First-principles data

| crystal | space group | system | theory | remark | surface energy [J/m²] |
|---|---|---|---|---|---|
| orthorhombic ZnGeN$_{2}$(010) surface | - | 6.4-Å-thick slab | SevenNet-l3i5+D3(BJ) (machine-learned potential) | - | 2.07 |
| Mn-Ir compound Mn$_{5}$Ir | P-62m | (10-10) facet, 15.1-Å-thick slab | MACE-MPA-0 (machine-learned potential) | - | 2.57 |
| ScZrSnC | P-6m2 | (11-20) surface, 5.0 Å film | r2SCAN+D3(BJ)-ATM | - | 2.03 |
| Ca-Ir-In compound Ca$_{2}$Ir$_{2}$In | P4/mbm | (100) facet, 13.7-Å-thick slab | r2SCAN+SOC | doubtful: it includes the strain energy of another functional's geometry | 1.12 |
| RbAgHgTe2 | C2/m | (100) surface, 6.9 Å film | hybrid DFT (HSE06) | doubtful: it includes the strain energy of another functional's geometry | 0.12 |
| YPt4Ge | Pmma | (001) surface, 6.8 Å film | r2SCAN+SOC | doubtful: it includes the strain energy of another functional's geometry | 1.04 |
| Mg-Rh-Ag compound Mg$_{4}$Rh$_{2}$Ag$_{3}$ | P-3m1 | (0001) facet, 8.4-Å-thick slab | DFT-LDA | doubtful: it includes the strain energy of another functional's geometry | 1.56 |
| Rh-Pd-Bi compound RhPdBi$_{4}$ | P4/mmm | (101) facet, 3.9-Å-thick slab | r2SCAN+SOC | doubtful: it includes the strain energy of another functional's geometry | 0.38 |
| mu-phase Ta$_{7}$Fe$_{6}$(10-11) surface | - | 12.5-Å-thick slab | MACE-MPA-0 (machine-learned potential) | - | 2.73 |
| BaMgAsH(101) surface | P4/nmm | 11.9-Å-thick slab | hybrid DFT (HSE06) | - | 0.67 |
| Fe$_{2}$Si (iron silicide) | P-62m | (10-10) facet, 22.2-Å-thick slab | DFT (PBEsol) | - | 2.66 |
| Cu$_{3}$Ge (copper germanide) | I4/mmm | (100) facet, 7.3-Å-thick slab | hybrid DFT (HSE06) | doubtful: it includes the strain energy of another functional's geometry | 1.17 |
| SrCaGe (strontium calcium germanide) | P-62m | (10-10) facet, 6.9-Å-thick slab | DFT (r2SCAN) | - | 0.74 |
| CaPd2Zn2 | I4/mmm | (100) surface, 4.1 Å film | r2SCAN+D3(BJ)-ATM | doubtful: it includes the strain energy of another functional's geometry | 1.21 |
| LuInO$_{3}$ (lutetium indium oxide) | Pnma | (100) facet, 11.4-Å-thick slab | r2SCAN+D4 | - | 1.61 |
| TaNb$_{2}$WC$_{4}$ (tantalum niobium tungsten carbide) | R3m | (11-20) facet, 7.8-Å-thick slab | r2SCAN+SOC | doubtful: it includes the strain energy of another functional's geometry | 3.06 |
| Sc$_{6}$Ga$_{2}$N (scandium gallium nitride) | Fm-3m | (111) facet, 10.0-Å-thick slab | HSEsol | doubtful: it includes the strain energy of another functional's geometry | 1.39 |
| TlCuF$_{3}$ (thallium copper fluoride) | I4/mcm | (100) facet, 11.9-Å-thick slab | HSE12s | doubtful: it includes the strain energy of another functional's geometry | 0.19 |
| Au-Sn-Bi compound Au$_{3}$Sn$_{2}$Bi | P2$_{1}$/m | (010) facet, 8.4-Å-thick slab | MS0 | doubtful: it includes the strain energy of another functional's geometry | 0.57 |
| rock-salt GaTe(001) surface | - | 17.4-Å-thick slab | vdW-DF-cx | doubtful: it includes the strain energy of another functional's geometry | 0.46 |
| Pt-Ag compound PtAg$_{2}$ | P-3m1 | (10-11) facet, 6.9-Å-thick slab | DFT-LDA | doubtful: it includes the strain energy of another functional's geometry | 1.97 |
| Cd$_{2}$P$_{3}$I(010) surface | C2/c | 13.9-Å-thick slab | PET-OMat-S+D3(BJ) (machine-learned potential) | - | 0.90 |
| Ru-Pt compound Ru$_{6}$Pt | R-3m | (11-20) facet, 6.7-Å-thick slab | DFT (PBEsol) | - | 3.11 |
| RhPd3As8 | R-3 | (0001) surface, 3.5 Å film | DFT (r2SCAN) | - | 0.79 |